At the PBEsol level, SiGe (P3m1) (+1.5% biaxial strain in the (0001) plane) shows an energy relative to the unstrained structure of 5.674 meV atom⁻¹ and an avg. in-plane stress (+ = tension) of 2.761 GPa.
At the PBE+D3 level, Zn3SeTe2 (Cmc21, no. 36) (+3% biaxial strain in the (001) plane) shows an energy relative to the unstrained structure of 14.91 meV atom⁻¹ and an avg. in-plane stress (+ = tension) of 2.747 GPa.
At the MACE-MPA-0 (machine-learned potential) level, YHfRu2 (P4/mmm) (-3.6% biaxial strain in the (001) plane, other dimensions held) shows an energy relative to the unstrained structure of 62.26 meV atom⁻¹ and an avg. in-plane stress (+ = tension) of -16.28 GPa.
According to PET-OMat-S (machine-learned potential), Mn4InAlB4 (Cmmm, no. 65) (+0.75% shear strain between [001] and [100]) has an energy relative to the unstrained structure of 0.226 meV atom⁻¹ and a tangential stress of 1.000 GPa.
According to PBEsol, B2NAs (P-4m2, no. 115) (-1% biaxial strain in the (110) plane) has an energy relative to the unstrained structure of 2.778 meV atom⁻¹ and an avg. in-plane stress (+ = tension) of -4.664 GPa.
According to GFN1-xTB (tight binding), gamma-CuBr (F-43m, no. 216) (+3% biaxial strain in the (001) plane) has an energy relative to the unstrained structure of 4.694 meV atom⁻¹ and an avg. in-plane stress (+ = tension) of 1.028 GPa.
According to PET-OMat-S (machine-learned potential), hcp Y (P63/mmc) (+2.4% biaxial strain in the (0001) plane) has an energy relative to the unstrained structure of 7.746 meV atom⁻¹ and an avg. in-plane stress (+ = tension) of 1.620 GPa.
At the PBEsol level, SnSi3Ge4 (Amm2, no. 38) (-2% biaxial strain in the (010) plane) shows an energy relative to the unstrained structure of 8.593 meV atom⁻¹ and an avg. in-plane stress (+ = tension) of -2.976 GPa.
According to PBEsol, a free-standing 2D crystal of Mo2SSe3 (+1.6% uniaxial strain along a shortest lattice vector) has an energy relative to the unstrained structure of 2.573 meV atom⁻¹ and a uniaxial stress (tension positive) of 1.766 N/m.
According to SevenNet-l3i5 (machine-learned potential), SnSi3C4 (Amm2) (+1.6% uniaxial strain along [100], other dimensions held) has an energy relative to the unstrained structure of 3.547 meV atom⁻¹ and a σ_uniaxial (tensile > 0) of 5.935 GPa.
According to rigid-ion Morse (force field), tetragonal BaTiO3 (P4mm) (+0.5% uniaxial strain along [100]) (remark: doubtful) has an energy relative to the unstrained structure of 0.130 meV atom⁻¹ and a σ_uniaxial (tensile > 0) of 0.648 GPa.
According to MACE-MPA-0 (machine-learned potential), CuCrTiS4 (Imma, no. 74) (+1% biaxial strain in the (100) plane, other dimensions held) has an energy relative to the unstrained structure of 2.326 meV atom⁻¹ and an avg. in-plane stress (+ = tension) of 2.058 GPa.
At the GFN1-xTB (tight binding) level, willemite-II Si3N4 (I-43d, no. 220) (+1.5% uniaxial strain along [111]) shows an energy relative to the unstrained structure of 2.348 meV atom⁻¹ and a σ_uniaxial (tensile > 0) of 4.817 GPa.
According to PET-OMat-S (machine-learned potential), O3-NaScO2 (+3% biaxial strain in the (0001) plane) has an energy relative to the unstrained structure of 19.71 meV atom⁻¹ and an avg. in-plane stress (+ = tension) of 8.341 GPa.
At the MACE-MPA-0 (machine-learned potential) level, GaAlO3 (R32, no. 155) (+2% biaxial strain in the (0001) plane, other dimensions held) shows an energy relative to the unstrained structure of 12.77 meV atom⁻¹ and an avg. in-plane stress (+ = tension) of 10.43 GPa.
At the PBEsol level, BaPbHf2O6 (P4/mmm, no. 123) (-1.5% biaxial strain in the (001) plane) (remark: doubtful) shows an energy relative to the unstrained structure of 8.615 meV atom⁻¹.